Computed values

Task: estimate the DFT (r2SCAN) result for Ga$_{12}$PdY$_{4}$ (Im-3m).
Answer: incompressibility 86 GPa

Q: What does r²SCAN+U give for Cu$_{2}$YO$_{4}$ (C2/c)?
A: The maximum on-site magnetic moment is 0.64 μ_B, the spontaneous magnetization is 0.00 T and the energy gain of the FM state over the most stable alternative spin configuration is -2 meV per magnetic atom.